optB88-vdW//rev-vdW-DF2 gives NH3 on the Al/Co-terminated (110) surface of CoAl (remark: the same calculation in rev-vdW-DF2 missed its lab check) an E_ad (negative = bound) of -0.92 eV.
ωB97M-V//ωB97X-D3(BJ) gives the dissociation of gas-phase TiClBr2⁺ into TiBr2⁺ and Cl (remark: not checked against measurements; unsure, as CCSD(T) disagrees) a dissociation energy (T = 0 K) of 3.40 eV.